Calculated properties

| Compound | Symmetry | Case | Functional | Remark | Binding energy (positive if they attract) [eV] |
|---|---|---|---|---|---|
| Mo | Im-3m | F-N pair (F off-centre on a vacant Mo site and interstitial N), 108-site supercell, 2.51 Å apart, sharing no host neighbours, F beside 5 Mo, N beside 5 Mo | RPBE on rescaled r2SCAN geometries | not checked against measurements; may include binding to the vacancy beside F; the interaction reaches far, so further shells and periodic images may matter | 1.722 |